Computed values

CaNi2Si in P63/mmc
functional: DFT-PBEsol
ρ(300 K): 11.1 μΩ-cm

Th2CuSi3 in P-6m2
functional: DFT-PBEsol
ρ(300 K): 14.7 μΩ-cm

Zr2TiIn in P4/mmm
functional: DFT-PBEsol
ρ(300 K): 39.2 μΩ-cm

KIr2As2 in No. 139
functional: DFT-PBEsol
ρ(300 K): 32.0 μΩ-cm